formula & space group & system & functional & remark & result \\
\hline
monoclinic Al2 Cr1 N3 & C2/m & in the unit cell of Sc2CrN3 & PBE0 & - & net spin moment 0.0 μB per atom \\
triclinic copper(II) metavanadate & P-1 & +1% uniaxial deformation along [001] & r2SCAN meta-GGA & - & net spin moment 0.1 μB per atom \\
orthorhombic Fe1 Ga1 In1 Mn1 & Pmmm & (010)-plane biaxial strain: -2% & r2SCAN meta-GGA & - & net spin moment 1.5 μB per atom \\
AlCu & P6/mmm & -1.2% uniaxial strain along [1-100] & DFT (PBEsol) & doubtful: the k-mesh, or the interpolation on it, may be too coarse; without LO-TO splitting & highest optical phonon frequency at Γ 362 cm^-1 \\